First-principles data

crystal & space group & system & method & remark & result \\
\hline
As$_{2}$Te$_{2}$S & R3m & - & PBE+D3(BJ) & doubtful: the gap is so narrow that the bands may be inverted & direction-averaged hole mass m$_{h}$ (harmonic mean) 0.046 m_e \\
GeSi$_{2}$O$_{6}$ & C2 & under biaxial strain of +0.5% in the (100) plane & GGA-PBE & doubtful & longest O–neighbour distance in the first coordination sphere 1.770 Å \\
CoAgAl$_{2}$ & P4/mmm & -3.6% biaxial strain in (001), no Poisson relaxation & GGA-PBEsol & - & net magnetization 0.10 μB per atom \\
CaGa2H2 & P-3m1 & - & GGA-PBEsol & - & ΔE$_{f}$ -0.41 eV per atom \\